| Compound | Space group | Case | Theory | Remark | Result |
|---|---|---|---|---|---|
| reaction SiH4* + F* → SiH3* + HF* on Si-terminated PtSi(011) (axes b < a < c) precovered with 5.1 F per nm² | - | 1.58 nm² surface supercell | harmonic transition-state theory on RPBE//rev-vdW-DF2 | the barrier may be too high, as the path starts above the reactants' lowest state | log10 of the backward rate constant in s⁻¹ (300 °C, per site at unit coverages) -2.2 |
| amorphous HfO2 surface with an F coverage of 6.7 nm⁻² | - | ligand transfer F* + SiCl3(CH3) → Cl* + SiFCl2(CH3), which hands Cl to a top Hf atom (originally bonded to 5 F and 1 O), surface unit cell of 1.19 nm² | r2SCAN+rVV10 | one patch of a glass that a learned potential made; the surface is metastable, as it has a lower form | Cl-Hf distance at the transition state (a bond that the reaction forms) 2.60 Å; Si-F distance at the transition state (a bond that the reaction forms) 1.81 Å; Si-Cl distance at the transition state (a bond that the reaction breaks) 2.36 Å; F-Hf distance at the transition state (a bond that the reaction breaks) 2.12 Å; lower bound on the transition state's imaginary frequency 43 cm-1 |
| hydroxylated (101) face of α-cristobalite SiO2 with 4.9 OH nm⁻² present as single silanols | - | band of the O-H stretch of hydrogen-bonded OH bonded to Si (one mode per cell) at the reacting site after the step Zr-O-H* + HfCl4 → Zr-O-HfCl3* + HCl (earlier: ZrCl4 binds at O-H and loses Cl as HCl, then H2O replaces the grafted group's Cl with OH, releasing HCl (three times)), 1.6 nm² supercell | PBEsol | the product may have lower forms | mean length of the stretching bonds 0.992 Å |
| Al2O3 (amorphous) on Ga2O3(-201) (β phase) | - | Al atom (bonded to 4 O at 1.78 to 1.86 Å; 1.7 Å from the defect's centre; 3.0 Å into the amorphous Al2O3 from the interface) at an O vacancy (charge +2; 1.9 Å into the amorphous Al2O3 from the interface) in a stack | PBEsol ΔSCF on HSE06 geometries | atoms' shifts narrowly missed their lab check; one small model of the interface; the glass has partly ordered; the frozen core made Al's shifts 12% off in test molecules | core-level Al 2p binding-energy shift (relative to the mean line inside the amorphous Al2O3 without the defect) 1.06 eV; initial-state part of the Al 2p shift (relative to the mean line inside the amorphous Al2O3 without the defect) 1.06 eV; final-state (screening) part of the Al 2p shift (relative to the mean line inside the amorphous Al2O3 without the defect) 0.00 eV |
| H2* → 2 H* on EtCp-precovered Rh(211) (2.2 EtCp/nm²) | - | 1.78 nm² surface supercell | rev-vdW-DF2 | this method missed its lab check on clean surfaces' barriers; it may split as it lands; the layer rearranges into a higher form than its reference, and a lower one may exist; the search may have missed a lower arrangement of the layer | activation barrier from the adsorbed reactant 0.06 eV |
| tetragonal strontium titanium trioxide | - | Co-on-Ti substitution, spin state with total moment 2 μB for defect charge +1 and 1 μB for defect charge 0 | HISS | the same atoms are lower as another defect; the spin is unsure; depends on the cell's size; may include a distortion of the host itself; such values missed their lab check | vertical emission energy if radiative (electron capture at charge +1) 2.63 eV; vertical photoionization energy (hole release from charge +1) 1.43 eV |
| aqueous [Ru(H2PO4)2(OH)(H2O)3] | - | octahedral, doublet, ligand bound by 2 phosphoryl O, protonated at phosphoryl O ×4; ligand, in any protonation state: phosphate | ωB97M-V/SMD//B3LYP-D4 with no outer waters | - | HOMO energy -9.082 eV; LUMO energy (may be a diffuse state) -0.423 eV; continuum solvation energy -193.7 kJ/mol; dipole moment 11.84 D |
| TiC | Fm-3m | Fe migration by the vacancy mechanism, on Ti's site, paired with a vacancy of Ti | optB86b-vdW on r2SCAN geometries | not checked against measurements | solute-vacancy binding energy (positive if they attract) 0.75 eV |
| Ge4Se3S | P-1, No. 2 | P-on-Ge substitution, ordered alloy, Wyckoff position 2i with 1 S and 2 Se neighbors at an average distance of 2.53 Å | HSE06 | this method missed its lab check | transition level above valence band (+1/-1) 0.90 eV; transition level below conduction band (+1/-1) 0.56 eV |
| elementary step NH3* → NH2* + H* on the Ru(10-15) surface precovered by 1.2 chd nm⁻² | - | 1.69 nm² cell, chd: 1,3-cyclohexadiene | harmonic transition-state theory on RPBE//rev-vdW-DF2 | - | log10 of the forward rate constant in s⁻¹ (200 °C) 1.1; log10 of the forward rate constant in s⁻¹ (300 °C) 3.0; log10 of the forward rate constant in s⁻¹ (400 °C) 4.4; log10 of the backward rate constant in s⁻¹ (300 °C, per site at unit coverages) -1.7 |
| SiH3Cl* → SiH3* + Cl* on Ni/Si-terminated NiSi(111) with 1.9 Me-amd per nm² | - | 1.54 nm² cell, Me-amd: N,N'-dimethylacetamidinate | rev-vdW-DF2 | this method missed its lab check on clean surfaces' barriers; the layer rearranges into a higher form than its reference, and a lower one may exist; the saddle has no imaginary mode on a rigid slab; the search may have missed a lower arrangement of the layer; a lower path, on which other bonds change too, may exist; the barrier may be too low, as DFT didn't follow the whole path; getting through the layer probably has a higher barrier | reverse activation barrier from the separately adsorbed products 1.40 eV |
| the reaction RuHCl(CO)3* → RuCl(CO)3* + H* on Al/Ru-terminated RuAl(110) | - | - | harmonic transition-state theory on RPBE//rev-vdW-DF2 | - | log10 of the forward rate constant in s⁻¹ (200 °C) 13.0; log10 of the forward rate constant in s⁻¹ (300 °C) 13.1; log10 of the forward rate constant in s⁻¹ (400 °C) 13.1; log10 of the backward rate constant in s⁻¹ (300 °C, per site at unit coverages) 7.7 |
| a-InGaZnO (In:Ga:Zn = 2:3:1) | - | O atom (bonded to 1 In and 2 Ga; 3.10 Å from the defect) at interstitial H (charge -1; as a hydroxyl; nearest metals In at 2.3 Å, Ga at 2.5 Å, Ga at 2.6 Å, Ga at 2.7 Å and Zn at 3.0 Å) | LAK on r2SCAN geometries | such values missed their lab check; a learned potential made the glass; metals trap two of the electrons, and in HSE06 such forms are almost never as stable as charge +1; includes a lasting rearrangement of the glass | quadrupole coupling C_Q of ¹⁷O 5.35 MHz |
| P4mm PbZr0.5Ti0.5O3(001) slab between two SrO-terminated SrVO3(001) electrodes held at the same potential | - | 17-cation-plane film ending in (Zr,Ti)O2, chemically ordered alloy, cubic perovskite SrVO3 lattice-matched to the film, atomically abrupt single-domain model | r2SCAN+rVV10 | not checked against measurements; carriers spilled into the film in r2SCAN+rVV10, so barriers and fields reflect a pinned band edge, not the interface | out-of-plane zero-field polarization of the structure in the film's middle 68.2 μC/cm² |
| bare (111)-oriented iridium surface | - | ordered monolayer of the sulfonic acid C12H26O3S (R-SO3H → RSO3* + ½ H2, R = dodecyl), packing density 5.24 molecules/nm², 1 per supercell | BEEF-vdW on rev-vdW-DF2 geometries | this kind of calculation missed its lab check; such changes were mostly too negative | change in work function on coating -3.28 eV |
| dysprosium sesquioxide (Dy2O3) | Ia-3, No. 206 | Pt-on-Dy substitution, at the 24d position, 6 × O at ⟨d⟩ = 2.28 Å | r2SCAN with HSE06 band edges | a charge may not be stable; such peaks were too low in GaN | emission peak if radiative (electron capture at charge 0) 1.42 eV |
| a-InGaZnO (In:Ga:Zn = 5:1:3) | - | O atom (bonded to 3 In and 1 Zn; 2.75 Å from the defect) (the lower in shift of 2 such) at an O vacancy with one H 2.5 Å away (charge -1; as H on metal; the missing O was bonded to 2 In, 1 Ga and 1 Zn; the metals nearest to the vacant site are In at 1.8 Å, In at 1.9 Å, In at 2.7 Å, In at 3.3 Å and Ga at 3.6 Å) | r2SCAN | not checked against measurements; a learned potential made the glass; it may ionize in a larger cell; metals trap two of the electrons, and in HSE06 such forms are almost never as stable as charge +1; without the cell's charged background, about 0.2 eV higher per unit of positive charge; with the core hole its sign may differ | initial-state O 1s binding-energy shift (relative to its element's mean in the defect-free film) 0.18 eV; initial-state O 1s binding-energy shift (relative to the same atom without the defect) 0.19 eV |
| α-Al2O3 (surface orientation (1-102), no adsorbates) | - | ordered monolayer of the alcohol C18H38O (R-OH → RO* + H*, R = octadecyl, H* on a surface anion), packing density 2.74 molecules/nm², 2 per supercell | r2SCAN+rVV10 on rev-vdW-DF2 geometries | not checked against measurements | reaction energy per molecule (from the uncoated surface and the gas, negative if favourable) -3.29 eV |
| hafnium zirconate (HfZrO4) | Pc, No. 7 | defect pair of a Ta-on-Hf substitution and an Al-on-Hf substitution, polar orthorhombic phase, Hf and Zr in alternate (001) planes, charge +1, spin 1/2, about C1 symmetry, nucleus: Zr with 7 O at 2.01 to 2.37 Å, 2.37 Å from the atom with the most spin | PBEsol on HSE06 geometries | the isotropic part is numerically unsure by about 3 MHz; the isotropic part lacks core polarization | isotropic ⁹¹Zr hyperfine coupling a 2.75 MHz |
| otherwise H-terminated 4H-SiC(0001) with bilayer steps | - | reaction CH3* + H* → CH2* + H2(g) (elimination from an adsorbed fragment; the group's H leaves with the other site's H) at two neighbouring atoms of a step's edge (C-CH3 and C-H), surface cell area 2.62 nm² | r2SCAN+rVV10 | not checked against measurements; a lower path may exist; the saddle may be that of another motion | activation barrier 4.12 eV; reverse barrier (from the adsorbed products) 0.28 eV |
| wurtzite ZnO | P63mc | Te on O's site, net spin 0 μB at charge +4 and 1 μB at charge +3, in a metastable form at charge +3 | r2SCAN | the same atoms are lower as another defect; one charge is never the lowest (negative U); an unsure charge correction; one vibration describes it poorly; one charge would lose its carrier to a band; such values missed their lab check | effective phonon energy (charge +4, along the +4/+3 configuration coordinate) 34 meV; Huang Rhys factor (charge +3, from the geometry of charge +4) 42; effective phonon energy (charge +3, along the +4/+3 configuration coordinate) 25 meV; emission width at 0 K (electron capture at charge +4) 0.33 eV |
| rock-salt magnesium monoxide | - | Cd-on-Mg substitution, charge +1, spin 1/2, about D2h symmetry, nucleus: O with 5 Mg at 2.03 to 2.12 Å and 1 Cd at 2.22 Å, 3.08 Å from the atom with the most spin, mean of 2 alike | r2SCAN on HSE06 geometries | - | quadrupole coupling eQVzz/h of ¹⁷O -0.77 MHz; net spin on the atom (in its Voronoi cell) 0.000 electrons |
| adsorbate-free InAs(110) | - | etch step *InBr2 + HBr(g) → *InBr2-Br + H (on 1 Br) (HBr splitting its H-Br bond; once the site has reacted with 2 HBr), 1.57 nm² supercell | r2SCAN+rVV10 | the reference surface relaxed to a lower form; the saddle covers only a later part of the step; the site starts with other ligands than the equation's | In-Br distance at the transition state (a bond that the reaction forms) 2.85 Å; Br-H distance at the transition state (a bond that the reaction breaks) 1.56 Å |
| β-Ga2O3 (010) surface without adsorbates | - | surface Ga atom (bonded to 3 O, and to Cl of the adsorbate; 0.2 Å below the adsorbate-free surface's top heavy atom) beside intact adsorbed SiMe3Cl, θ = 0.73 nm⁻² | HSE06 ΔSCF on r2SCAN+rVV10 geometries | its lab check passed, but had no case like this; the surface is metastable, as it has a lower form; at best metastable, as a reacted form is lower | core-level Ga 2p3/2 binding-energy shift (relative to the substrate's own line) 0.23 eV |